Computed values

compound & system & functional & remark & work function of the uncoated surface [eV] \\
\hline
bare Al(111) & ordered monolayer of the alcohol C4H10O (R-OH → RO* + ½ H2, R = butyl), 4.15 molecules per nm², 2 per cell & BEEF-vdW on rev-vdW-DF2 geometries & not checked against measurements & 4.27 \\
bare Ag(111) & ordered monolayer of the phosphonic acid C12H11O3P (R-PO(OH)2 → RPO3H* + ½ H2, R = biphenyl-4-yl), 4.63 molecules per nm², 2 per cell & optB88-vdW on rev-vdW-DF2 geometries & not checked against measurements; noisy by about 0.05 eV & 4.79 \\